DFT results

crystal & symmetry & case & method & remark & mean shortest interatomic distance from the doping site [Å] \\
\hline
hafnium trisulfide & P2_1/m & Ru_S (site 2 of 3), doped with 16.7% ruthenium & r²SCAN+rVV10 & doubtful: the cells may differ in a second way, such as a distortion that only some of them made, so their differences needn't come from the stated change & 2.267 \\